Computed values

Q: What does LDA give for zb-ZnO:Mg with Mg on 50% of cation sites (no applied stress, one SQS realization with cell contents Zn<sub>24</sub>Mg<sub>24</sub>O<sub>48</sub>) (remark: not checked against measurements)?
A: The energy above the wurtzite phase is 23.2 meV per formula unit.

Task: estimate the RPBE at r2SCAN's lattice result for the H<sub>i</sub>–Al<sub>C</sub> complex in diamond (C) (charge 0, Cs symmetry, local vibrational mode: the highest of 2, an asymmetric C-H-Al stretch).
Answer: harmonic wavenumber ν̃ 2663 cm⁻¹

Task: estimate the RPBE//r2SCAN+rVV10 result for the etch step CH3Cl(g) → CH3 (on 1 O) + Cl (on 1 Ti) (CH3Cl breaking its C-Cl bond) on bare anatase TiO2(001) (1.28 nm² cell) (remark: not checked against measurements).
Answer: intrinsic activation energy (relative to the adsorbed reactant) 0.93 eV, energy of the TS referenced to the separated reactants 0.95 eV and barrier height for the reverse reaction 1.69 eV

Task: estimate the r2SCAN with spin–orbit coupling + Boltzmann transport with a constant mean free path result for hexagonal ScAgSn (P-62m) (r²SCAN geometry) (remark: the same calculation in r2SCAN missed its lab check; so anisotropic that a polycrystal's value can lie far from the mean).
Answer: normal Hall coefficient at 295 K (low field along a, negative for n-type conduction) -23.3 ×10⁻¹⁰ m³/C, ordinary part of the weak-field Hall coefficient at 295 K for H//c (R<sub>H</sub> < 0 if electron-like) 47.7 ×10⁻¹⁰ m³/C and ordinary R<sub>H</sub> at 295 K (low-field limit, directional average, negative if electron-like) 0.392 ×10⁻¹⁰ m³/C

Task: estimate the PBEsol + Boltzmann transport with a constant mean free path result for Ni2TiSn (Fm-3m) (r2SCAN structure) (remark: the same calculation in r2SCAN missed its lab check; the lattice has imaginary phonons at 295 K in one or more functionals).
Answer: weak-field ordinary Hall coefficient at 295 K 2.96 ×10⁻¹⁰ m³/C

Task: estimate the r2SCAN result for interstitial H in amorphous Ga-Zn oxide (Ga:Zn = 1:2) (charge -1, as a hydroxyl whose O is bonded to Ga at 1.92 Å, Zn at 1.98 Å, with the next O 2.31 Å from H) (remark: a learned potential made the glass; this method's wavenumbers just missed their lab check).
Answer: harmonic wavenumber of the O–H stretching mode 3678 cm⁻¹, d_O-H 0.969 Å and q<sub>Bader</sub>(H) 0.58 e

Task: estimate the r2SCAN+rVV10 result for wurtzite GaN with Gd on 4.17% of the cation sites (stress-free, one quasi-random Ga46Gd2N48 cell, uniform polarization reversal through the layered hexagonal structure) (remark: 4f levels left out).
Answer: transition-state cell volume normalized per cation site 22.70 Å3, transition-state c/a ratio 1.415 and calculated electronic band gap (at the transition state) 1.80 eV

Q: What does r2SCAN give for monoclinic (P21/c) Hf0.5Zr0.5O2 with Gd on 6.25% of the cation sites, Ge on 3.12% of the cation sites and compensating vacancies on 1.56% of the O sites (stress-free, one quasi-random Zr15Hf14Gd2GeO63 cell) (remark: not checked against measurements)?
A: The energy difference from the polar Pca2_1 phase, E − E(Pca2_1) is -41.4 meV per formula unit.

Task: estimate the ωB97X-D3(BJ) result for the gas-phase reaction SiH<sub>3</sub>N(CH<sub>3</sub>)<sub>2</sub> + HCl → SiH<sub>2</sub>ClN(CH<sub>3</sub>)<sub>2</sub> + H<sub>2</sub>.
Answer: entropy change of the reaction at 298 K and 1 bar -30.3 J/(mol K) and ZPE contribution to the enthalpy of reaction -5.6 kJ/mol

Task: estimate the RPBE//rev-vdW-DF2 result for Cl atom transfer from adsorbed Al(CH<sub>3</sub>)BrCl to the Al-terminated Al<sub>3</sub>Ta(110) surface, leaving Al(CH<sub>3</sub>)Br* (remark: no saddle was found on the path; the top lies below the separated reactants or products).
Answer: E<sub>a</sub> along the proposed path (from the adsorbed reactant) 0.34 eV and apparent barrier along the proposed path, referenced to the gas-phase reactant -0.83 eV

Q: What does CCSD(T)//PBE0-D3(BJ) give for the gas-phase reaction AlH2(dmap) → AlH2(CH3N(CH2)CH3) + CH3CHO (dmap: 1-dimethylamino-2-propoxide) (remark: the same calculation in ωB97M-V missed its lab check on main-group barriers)?
A: The one-step enthalpy of activation, 298 K is 257.6 kJ/mol.

Q: What does PBE0-D3(BJ)/SMD//B3LYP-D4 with 12 explicit outer waters give for the aqueous equilibrium [Ti(OH)4(H2O)2] + C5H9NO4 ⇌ [Ti(C5H7NO4)(OH)2(H2O)] + 3 H2O (ligand, in any protonation state: L-glutamate) (remark: not checked against measurements, and ωB97M-V/SMD's mean absolute error on binding constants is 1.8 log units)?
A: The log10(K<sub>eq</sub>) at T = 25 °C is 5.7.

Task: estimate the LDA result for a coherent rutile TiO<sub>2</sub>/ZrO<sub>2</sub> multilayer with periodic (100) stacking (1 and 3 cation planes in turn, stress-free, space group P2, the ideal rutile cell's axes, single domain at 0 K and fixed strain) (remark: the same calculation in r2SCAN+rVV10 missed its lab check; the cell is polar, so this may be a frozen ferroelectric's response; undoped rutile TiO2 comes out much too soft).
Answer: Tr(ε<sub>static</sub>)/3 34.9, out-of-plane static relative permittivity 36.6, ε<sub>a</sub>(0) 36.6, b-axis static dielectric constant 38.1 and zero-frequency relative permittivity for E ∥ c 29.9

Task: estimate the harmonic transition-state theory on r2SCAN+rVV10//rev-vdW-DF2 result for the reaction Ru(EtCp)2* → Ru(cyclo[C(CHCH3)CHCHCHCH])(EtCp)* + H* on Ru(0001) precovered with 1.3 (EtCp) per nm² (surface cell area 1.59 nm²) (remark: the same calculation in rev-vdW-DF2 missed its lab check on clean surfaces' barriers; any barrier to entering the layer is left out; may be too fast, as any rise to the separated fragments isn't counted).
Answer: base-10 logarithm of the reaction probability per incident gas molecule at 300 °C, if not blocked by the layer 0.0

Task: estimate the PBEsol + Boltzmann transport with a constant mean free path result for tetragonal La<sub>2</sub>MgCu<sub>2</sub> (P4/mbm) (r²SCAN geometry) (remark: not checked against measurements).
Answer: transverse Lorentz-force magnetoresistance Δρ/ρ (mean over three axes, B × MFP = 100 T nm) 2.9 %, transverse Lorentz-force magnetoresistance Δρ/ρ (mean over three axes, B × MFP = 1000 T nm) 72 %, longitudinal orbital magnetoresistance Δρ/ρ at Bℓ = 100 T nm, averaged over three axes 1.5 % and longitudinal orbital magnetoresistance Δρ/ρ at Bℓ = 1000 T nm, averaged over three axes 28 %

Task: estimate the r2SCAN+rVV10//rev-vdW-DF2 result for the reaction CH3NH2* → CH2NH2* + H* on Si-terminated hexagonal MoSi2(10-11) (remark: the same calculation in rev-vdW-DF2 missed its lab check).
Answer: barrier height from the adsorbed reactant to the transition state 1.53 eV and apparent activation energy relative to the gas-phase reactant 0.09 eV

Q: What does HISS give for an O vacancy with added F near the interface of amorphous SiO2 on amorphous InGaZnO4 (3.3 Å into the amorphous InGaZnO4 from interface 1) (remark: one site in one model; includes a wider rearrangement of the stack; a lower structure may be missing; not checked against measurements)?
A: The energy change on passivation, atoms exchanged with F<sub>2</sub> molecules, Fermi level at midgap of amorphous InGaZnO<sub>4</sub> (negative if exothermic) is -2.80 eV and the energy of reaction for passivation from HF with 1/2 H<sub>2</sub> given off, Fermi energy at midgap of amorphous InGaZnO<sub>4</sub> (negative = exothermic) is 0.24 eV.

Q: What does optB88-vdW//rev-vdW-DF2 give for the dissociation of adsorbed CH<sub>3</sub>CH(CH<sub>3</sub>)O into adsorbed CH<sub>3</sub>C(CH<sub>3</sub>)O and H on Rh(111) (remark: the same calculation in rev-vdW-DF2 missed its lab check)?
A: The barrier height from the adsorbed reactant to the transition state is 0.69 eV.

Task: estimate the transition-state theory with Eckart tunneling on ωB97M-V//ωB97X-D3(BJ) result for the gas-phase protolysis GeCl4 + CH3OH → GeCl3OCH3 + HCl (remark: this method missed its lab check on rates).
Answer: log10(k<sub>∞</sub>/k<sub>coll</sub>) at 100 °C -14.3, log10(k<sub>∞</sub>/k<sub>coll</sub>) at 200 °C -12.3, log10(k<sub>∞</sub>/k<sub>coll</sub>) at 300 °C -11.0 and log10(k<sub>∞</sub>/k<sub>coll</sub>) at 400 °C -10.0

Q: What does ωB97X-D3(BJ) give for gaseous BMe(OH)⁺ (singlet, cation of: hydroxo(methyl)boron)?
A: The B–C distance is 1.498 Å, the B–O distance is 1.239 Å and the ∠C–B–O is 176 deg.

Task: estimate the RPBE//r2SCAN+rVV10 result for the removal of one surface atom as SiH2(g) on Si(100)-p(2×2) + 1.7 H/nm², adsorbed on the bare buckled-dimer surface (1.18 nm² surface cell) (remark: not checked against measurements; an upper bound).
Answer: ΔE<sub>rem</sub> (minimum over sites found, any ligands supplied by the surface) 5.51 eV

Q: What does LDA give for polar orthorhombic (Pca21) Hf0.5Zr0.5O2 with La on 6.25% of the cation sites, Sc on 6.25% of the cation sites and compensating vacancies on 3.12% of the O sites (stress-free, one quasi-random Hf14Zr14La2Sc2O62 cell, uniform polarization reversal with oxygen crossing the cation planes, through Pbcm) (remark: not checked against measurements; the polar phase is strongly distorted)?
A: The polarization switching barrier is 164.9 meV per formula unit, the end-point energy difference of the switching path (final minus initial) at fixed dopant arrangement is 62.5 meV per formula unit and the spontaneous polarisation along c, taken as half the switched charge is 73.2 μC/cm2.

Task: estimate the LAK on r2SCAN geometries result for an O atom (bonded to 1 In, 1 Ga and 2 Zn; 4.00 Å from the defect) at interstitial H (charge -1; as a hydroxyl; nearest metals Zn at 2.5 Å, Ga at 2.6 Å, Zn at 2.6 Å, Ga at 2.8 Å and In at 2.8 Å) in amorphous phase of InGaZnO<sub>4</sub> (270 K/ps quench) (remark: such values missed their lab check; a learned potential made the glass; it may ionize in a larger cell; metals trap two of the electrons, and in HSE06 such forms are almost never as stable as charge +1).
Answer: ¹⁷O quadrupolar coupling constant C_Q 2.36 MHz

Task: estimate the r2SCAN+rVV10//rev-vdW-DF2 result for TaCl<sub>3</sub>* + NH* formation from Ta(NH)Cl<sub>3</sub>* on the (10-11) plane of ε-TaN with a terminating N layer (remark: this method puts whole depositions too far uphill).
Answer: ΔE of reaction with adsorbates at infinite separation 0.00 eV

Q: What does transition-state theory on ωB97M(2)//PBE0-D3(BJ) give for the gas-phase reaction RhCp(CO)2 + H2 → RhH(CO)2 + CpH (remark: not checked against measurements; the saddle lies below the separated products; oxidative addition wasn't searched)?
A: The common logarithm of the pseudo-unimolecular rate constant in s⁻¹ at 200 °C with the co-reactant at 100 Pa is -14.2, the common logarithm of the pseudo-unimolecular rate constant in s⁻¹ at 300 °C with the co-reactant at 100 Pa is -11.1 and the common logarithm of the pseudo-unimolecular rate constant in s⁻¹ at 400 °C with the co-reactant at 100 Pa is -8.8.

Task: estimate the HISS result for amorphous In-Ga-Zn-O (In:Ga:Zn = 2:1:1) (remark: a learned potential made the glass; larger cells give narrower gaps).
Answer: calculated bandgap with tail states included 3.26 eV

Task: estimate the PBE0-D3(BJ)//ωB97X-D3(BJ) result for the gas-phase dissociative electron attachment e⁻ + Ir(MeCp)(CO)2 → Ir(MeCp)(CO)⁻ + CO (remark: not checked against measurements).
Answer: thermodynamic threshold (T = 0 K) 1.57 eV

Q: What does r2SCAN-D4/SMD//B3LYP-D4 give for aqueous Si–N bond cleavage in Si(NHSiH<sub>3</sub>)<sub>3</sub>-NH<sub>2</sub> (Si3N4 cluster model) by H2O with the assistance of NH<sub>3</sub> (3 added explicit waters, c(etchant) = 1 mol/L, along the associative path) (remark: this method missed its lab check; the change with temperature is unreliable; ωB97M-V's Si-N barriers are far below those from measured etch rates)?
A: The per-bond log10 TST rate (rate in s⁻¹) for 1 M etchant at T = 80 °C is 2.8.

Task: estimate the ωB97M-V//ωB97X-D3(BJ) result for gaseous ZnEt(OMe2) (name: (dimethyl ether)(ethyl)zinc) (remark: not checked against measurements).
Answer: adiabatic ionization energy (AIE) 5.10 eV

Task: estimate the HSE06 (relaxed in HSE06) result for (O<sub>2</sub>)_i in a-GaZnO (Ga:Zn = 2:1) (void-adjacent site whose q = 0 configuration is triplet O<sub>2</sub> with neither O metal-bound) (remark: a learned potential made the glass; not checked against measurements, and a related check on crystals missed; one site in one model).
Answer: (2-/0) thermodynamic transition level below the conduction band edge 0.63 eV, (-/0) thermodynamic transition level below the conduction band edge 0.54 eV and (2-/-) thermodynamic transition level below the conduction band edge 0.72 eV

Q: What does HSE06 ΔSCF on r2SCAN+rVV10 geometries give for a surface Hf atom (bonded to 6 O, and to N of the adsorbate; 0.9 Å below the adsorbate-free surface's top heavy atom) beside reacted SiMe2(NMe2)2 (split into C4H12NSi (on Hf and O) and C2H6N (on Hf)) on bare (-111) surface of monoclinic HfO<sub>2</sub> (surface coverage 0.76 nm⁻²) (remark: its lab check passed, but had no case like this; its calibration, in a metal, may not carry over; other products may be lower; less sure for a transition metal in a compound)?
A: The hafnium 4f7/2 ionisation energy referred to the adsorbate-free surface's vacuum level after calibration against a single measured line is 21.85 eV.

Q: What does r2SCAN+rVV10 give for HF-adsorbed β-Si<sub>3</sub>N<sub>4</sub>(10-10) (3.0 molecules/nm², initially bare) (1.32 nm² surface cell) (remark: a rebuilt layer, which a real surface needn't reach; from a provisional projection)?
A: The ICOHP(F-Si), mean for added F bonded to 1 Si is -8.81 eV and the average covalent bond order ICOBI between F and Si for newly added F bonded to 1 Si is 0.66.